First-principles data

Pb4SnSe5 in I4/mmm, (110) surface, 12.1 Å film | LDA | ionisation energy 4.45 eV
Si2N2O in Cmc21, (010) surface, 8.2 Å film | PBE | ionisation energy 6.26 eV
GaAlPSb, (11-20) film, about 8 Å thick (on the ordered crystal's own axes), with Bi for the outermost Sb | PBE+D3(BJ) | ionisation energy 4.76 eV
(11-20)-oriented CuPt-ordered In0.5Ga0.5As surface in R3m, d_slab = 6.3 Å | PBE | ionisation energy 4.97 eV
(010)-oriented orthorhombic Ga2AlN3 surface in Imm2, d_slab = 4.7 Å | PBE+D3(BJ) | ionisation energy 5.36 eV
(010)-oriented monoclinic ordered AlP0.5As0.25Sb0.25 surface in Cm, d_slab = 8.1 Å | PBEsol | ionisation energy 5.37 eV
Sn4S7Se in Cm, sheet, 1 layer | PBE+D3(BJ) (remark: doubtful) | ionisation energy 6.37 eV
(100)-oriented orthorhombic Sc2GaN3 surface in Cmc21, d_slab = 16.1 Å | r2SCAN | ionisation energy 3.05 eV
monoclinic Hf3S4Se2 in C2/m, two-dimensional (2D) nanosheet, 2L | rev-vdW-DF2 | ionisation energy 6.09 eV
(010)-oriented monoclinic ordered Mg0.5Zn0.5O surface in Cm, d_slab = 4.9 Å | PBEsol | ionisation energy 5.65 eV
GaBAsSb in R3m, (11-20) surface, 7.7 Å film | PBEsol | ionisation energy 4.89 eV
(100)-oriented orthorhombic LiCuBr2 surface in Pmn21, d_slab = 8.0 Å | LDA | ionisation energy 4.75 eV
(100)-oriented monoclinic CuNbO3 surface in C2/m, d_slab = 10.2 Å | rev-vdW-DF2 | ionisation energy 5.77 eV
ordered W0.5Mo0.5Se1.5Te0.5, two-dimensional (2D) nanosheet | PBEsol (remark: doubtful) | ionisation energy 5.33 eV
alpha-MgCl2 in R-3m, sheet, 3 layers | PBE+D3 | ionisation energy 8.13 eV
(010)-oriented monoclinic ordered Hf0.5Zr0.5O2 surface in P21/m, d_slab = 3.6 Å | PBE0@PBE | ionisation energy 7.64 eV
galena (lead(II) sulfide), (001)-oriented surface, d_slab = 18.1 Å | PBEsol | ionisation energy 4.55 eV [lab value: PbS (Fm-3m): ionisation energy 5 eV (photoemission threshold)]
InGaAlAs3, slab cut parallel to the (010) plane, ~10 Å thick ({100} of the parent tetragonal lattice) | r2SCAN | ionisation energy 5.24 eV
(110)-oriented LT-TiPtGe surface, d_slab = 12.5 Å | PBEsol | ionisation energy 4.36 eV
monoclinic ordered BiSbS1.5Te1.5 in Cm, two-dimensional (2D) nanosheet, 2L | LDA (remark: doubtful) | ionisation energy 5.94 eV
Ga2Al3PSb4 in R3m, (11-20) surface, 8.5 Å film | PBEsol | ionisation energy 4.86 eV
(100)-oriented monoclinic Sc5InN6 surface in C2/m, d_slab = 6.8 Å | r2SCAN | ionisation energy 3.86 eV
zinc-blende GaSb in F-43m, (110) surface, 10.8 Å film | LDA | ionisation energy 4.67 eV [lab value: ionisation energy 4.76 eV (single crystal, (110) face, photoelectric threshold)]
(11-20)-oriented rhombohedral ordered Ge0.25Si0.75 surface in R3m, slab thickness 7.8 Å, H-passivated | HSE06 | ionisation energy 5.10 eV